At the DFT (PBE) level, zinc blende ZnO shows a calculated band gap of 0.86 eV. Experimentally, ZnO (F-43m) has a band gap of 3.27 eV (zinc blende).
At the r2SCAN meta-GGA level, TiSiO4 in I-4m2 (+2.4% uniaxial strain along [110]) shows a calculated band gap of 2.40 eV.